Calculated properties

tetragonal Sc2Rh4Zn2B (scandium rhodium zinc boride) (I4/mmm) | MACE-MPA-0 (machine-learned potential) | bulk elastic modulus 151 GPa
monoclinic LiAuP2 (lithium gold phosphide) (C2/m) | GGA-PBEsol | bulk elastic modulus 46 GPa
tetragonal W-Cu-Pt-Ni compound WCu5PtNi (I4mm) | EAM (force field) (remark: doubtful: it relaxed to a cell whose proportions differ from the given one's by over 8%) | bulk elastic modulus 103 GPa
cubic Hf-Au-Cu-Zn compound HfAuCuZn (F-43m) | GGA-PBEsol | bulk elastic modulus 153 GPa